At the r2SCAN level, In2NBi in P4/nmm shows a heat of formation of 0.25 eV atom⁻¹.